First-principles data

With vdW-DF-C09, we obtain for P_{Se} (next to 3 Zr) in ZrPtSe2Te2 (P3m1, #156) (1 in 8) (remark: doubtful: it includes the strain energy of another functional's geometry) an energy of substitution of 1.2 eV.
Calculations on Pd_{Ru} in Nb4VRu (P4/mmm, #123) (1 in 4) with PBEsol yield an energy of substitution of 0.6 eV.
With r²SCAN, we obtain for Pt_{Ir} in MgIrZn2 (I4/mmm, #139) (1 in 9) an energy of substitution of -0.9 eV.
Calculations on As substituting for S (site 2 of 8) in Hf4ZrS8Te2 (P3m1) (1 in 24) with r2SCAN+D3(BJ) yield an energy of substitution of 3.0 eV.
Calculations on Sr_{Ba} (6-fold site) in β-barium orthotitanate (1 in 8) with SevenNet-l3i5 (machine-learned potential) yield an energy of substitution of 0.0 eV.
With SevenNet-l3i5 (machine-learned potential), we obtain for La substituting for Y (next to 3 As and 3 Te) in Y3AsTe2 (P-3m1) (1 in 12) an energy of substitution of -0.3 eV.
With PBEsol, we obtain for Pd_{Au} in CaY2Au2CuIn3 (Cm, #8) (1 in 6) an energy of substitution of 0.0 eV.
With PBEsol, we obtain for Mn_{Ga} (site 1 of 2) in monoclinic gallium(III) sulfide (1 in 24) an energy of substitution of 1.3 eV.
With LDA, we obtain for Rh_{Ge} in germanium disulfide (P4_2/nmc, #137) (1 in 8) (remark: doubtful: it includes the strain energy of another functional's geometry) an energy of substitution of 1.7 eV.
With r²SCAN, we obtain for Zn_{Al} in Zr3In2Al (P4/mmm, #123) (1 in 4) an energy of substitution of 0.5 eV.
With PBEsol, we obtain for Li_{Au} in ZrAu (P4/mmm, #123) (1 in 16) an energy of substitution of 1.2 eV.
With LDA, we obtain for Cl_{O} (3-fold site) in vanadium(V) oxide (C2/m, #12) (1 in 20) (remark: doubtful: it includes the strain energy of another functional's geometry) an energy of substitution of 2.6 eV.
With LDA, we obtain for As_{Se} in Hg3ZnS2Se2 (Pmm2, #25) (1 in 8) an energy of substitution of 1.3 eV.
With PBEsol, we obtain for Zr substituting for Ti (next to 8 Ti and 4 Zn) in Ti4AuZn (P4/mmm) (1 in 16) an energy of substitution of 0.1 eV.
With PBEsol, we obtain for Al_{Ga} (site 2 of 3) in Mg2CuGa8 (Cmmm, #65) (1 in 24) an energy of substitution of 0.1 eV.
With PET-OMat-S (machine-learned potential), we obtain for Ta_{V} (site 1 of 3) in V5Ni (C2/m, #12) (1 in 20) an energy of substitution of 0.2 eV.
With HSE06, we obtain for Ta_{W} (next to 6 Mo and 2 W) in W2Mo (C2/m, #12) (1 in 16) an energy of substitution of -0.6 eV.
Calculations on Cu_{Ag} in PtAg3 (Pm-3m, #221) (1 in 24) with HSE06 yield an energy of substitution of 0.0 eV.
Calculations on S_{P} in Zn2Sn2PAs3 (C2, #5) (1 in 4) with PET-MAD-S 1.6+D3(BJ) (machine-learned potential) yield an energy of substitution of -0.4 eV.
With mBEEF, we obtain for In_{Cr} in Fr2CrSe2 (Ibam, #72) (1 in 6) (remark: doubtful: it includes the strain energy of another functional's geometry) an energy of substitution of -0.2 eV.
With r2SCAN+D3(BJ)-ATM, we obtain for Si_{Ge} in Zr3CuAl3Ge2 (P-62m, #189) (1 in 6) an energy of substitution of -0.1 eV.
With r²SCAN, we obtain for Cd substituting for Sb in Sn4SbAs2 (I-42m) (1 in 5) an energy of substitution of -0.3 eV.
With r2SCAN+SOC, we obtain for Au_{Pt} (site 1 of 3) in Na3Pt10Si5 (R32, #155) (1 in 20) an energy of substitution of 0.3 eV.
With HSE06, we obtain for Mg_{Zn} in Cd2ZnSSe2 (Cmc2_1, #36) (1 in 6) (remark: doubtful: it includes the strain energy of another functional's geometry) an energy of substitution of -1.2 eV.